Computed values

Q: What does r²SCAN give for the 155Gd Mössbauer spectrum of Gd2Ru3Ge5 (Ibam)?
A: The isomer shift against a source in SmPd3 (Gd) is 0.57 mm/s, the quadrupole coupling (Gd) is 2.98 mm/s, the field gradient Vzz (Gd) is 6.78 ×10²¹ V/m² and the field gradient's asymmetry (Gd) is 0.36.

Task: estimate the r²SCAN result for Gd-155 Mossbauer data on GdP5 (P2_1/m).
Answer: isomer shift against a source in SmPd3 (Gd) 0.54 mm/s, quadrupole coupling (Gd) 4.78 mm/s, field gradient Vzz (Gd) 10.9 ×10²¹ V/m² and field gradient's asymmetry (Gd) 0.34

Task: estimate the r2SCAN+rVV10 result for the 155Gd Mössbauer spectrum of GdAuSnTe3 (Cmcm).
Answer: isomer shift against a source in SmPd3 (Gd) 0.61 mm/s, quadrupole coupling (Gd) -3.07 mm/s, field gradient Vzz (Gd) -6.98 ×10²¹ V/m² and field gradient's asymmetry (Gd) 0.44

Q: What does r²SCAN give for Gd-155 Mossbauer data on Ti4GdCa3O12 (Pm)?
A: The isomer shift against a source in SmPd3 (Gd) is 0.59 mm/s, the quadrupole coupling (Gd) is -4.44 mm/s, the field gradient Vzz (Gd) is -10.1 ×10²¹ V/m² and the field gradient's asymmetry (Gd) is 0.42.